| Compound | System | Method | Remark | Result |
|---|---|---|---|---|
| CH2OH adsorbed on Cl-precovered Ir(111) with 7.8 Cl atoms per nm² | lateral cell area: 1.03 nm² | rev-vdW-DF2 | the layer rearranges into a higher form than its reference, and a lower one may exist; the search may have missed a lower arrangement of the layer | net Bader charge on the adsorbate -0.02 e; work function change on adsorption -0.24 eV; highest harmonic wavenumber of the adsorbate 3066 cm-1 |
| adsorbed H atom on the Si-terminated NiSi2(111) surface precovered with 9.5 Cl atoms/nm² | lateral cell area: 1.15 nm² | rev-vdW-DF2 | the surface itself rearranges | net Bader charge on the adsorbate -0.52 e; work function change on adsorption -0.10 eV; highest harmonic wavenumber of the adsorbate 1582 cm-1 |
| AlH adsorbed on the Al-terminated NiAl(100) surface | - | rev-vdW-DF2 | - | net Bader charge on the adsorbate 0.17 e; work function change on adsorption (one adsorbate per 1.0 nm²) 0.45 eV; highest harmonic wavenumber of the adsorbate 1820 cm-1 |
| Ta(NtBu)(NEt2)3 adsorbed on bare GaN(10-10) | non-dissociative adsorption, θ = 0.55 nm⁻² | r2SCAN+rVV10 | partly dissociated, with a bond stretched by over 18% | net Bader charge on the adsorbate 0.13 e; vacuum level shift on adsorption -1.05 eV |
| Rh(CH2CHCH2)(CO)2 adsorbed on Rh(111) precovered with 6.0 NH per nm² | 1.01 nm² cell | rev-vdW-DF2 | the layer rearranges into a higher form than its reference, and a lower one may exist | net Bader charge on the adsorbate -0.34 e; work function change on adsorption 0.30 eV; highest harmonic wavenumber of the adsorbate 3111 cm-1 |
| MoCl5 on a single free h-BN sheet | non-dissociative adsorption, θ = 0.74 nm⁻² | r2SCAN+rVV10 | - | net Bader charge on the adsorbate -0.03 e; vacuum level shift on adsorption -0.32 eV; magnitude of the adsorbate's Hirshfeld spin moment 1.00 μB |
| RhF6 adsorbed on Si-terminated MnP-type RhSi(011) (axes b < a < c) precovered with 7.6 Cl per nm² | 1.58 nm² cell | rev-vdW-DF2 | the layer rearranges into a higher form than its reference, and a lower one may exist; an adsorbed state may be short-lived; it may split as it lands | net Bader charge on the adsorbate -1.97 e; work function change on adsorption 0.91 eV; highest harmonic wavenumber of the adsorbate 627 cm-1 |
| BH2 on Ru(10-15) with 2.4 Me-amd nm⁻² preadsorbed | 1.69 nm² cell, Me-amd: N,N'-dimethylacetamidinate | rev-vdW-DF2 | - | net Bader charge on the adsorbate -0.34 e; work function change on adsorption -0.06 eV; highest harmonic wavenumber of the adsorbate 1671 cm-1 |